Computed values

We ran optPBE-vdW on ordered Mg0.25Zn0.75Se0.25S0.25Te0.5 (space group C2) and found that its MgZn3Se2Te2–MgZn3S2Te2 mixing energy (Pmm2 endmembers as reference) is 0.723 meV/atom.